formula, case, functional, remark, lower limit of log10 of the uptake rate on W(110) over that on Si3N4 (150 °C), lower limit of log10 of the uptake rate on W(110) over that on Si3N4 (250 °C), lower limit of log10 of the uptake rate on W(110) over that on Si3N4 (350 °C), upper limit of log10 of the uptake rate on W(110) over that on Si3N4 (150 °C), upper limit of log10 of the uptake rate on W(110) over that on Si3N4 (250 °C), upper limit of log10 of the uptake rate on W(110) over that on Si3N4 (350 °C)
bare W(110) against amorphous Si3N4 having 4.3 NH2 and 4.3 NH sites per nm², "initial uptake of HfCl4 after the inhibitor butanoic acid (100 Pa; a full layer wherever it stays), gas-phase precursor at a pressure of 10 Pa", transition-state theory on r²SCAN+rVV10 (no better than guessing on published processes), "this method missed its lab check on sticking probabilities; first steps on ideal surfaces, not a film's selectivity; one patch of a glass that a learned potential made; the limits are for a further step that takes 1 s or no time; the slab has a lower form; this approach missed its lab check on selectivity; uptake on Si3N4 is rough; uptake on W(110) is rough", 2.8, -0.1, -2.0, 8.5, 7.9, 7.2